DFT results

Compound; Space group; Case; Functional; Result
GaAl₆N₃As₄; R3m; -; r²SCAN; enthalpy of formation -0.5 eV atom⁻¹
MgHgSe2; I-42d; -1% uniaxial strain along [001]; HSE; "computed lowest direct band-gap energy E_dir 1.622 eV; ΔE vs. the undeformed cell 0.241 meV per atom; uniaxial stress σ (positive in tension) -0.272 GPa"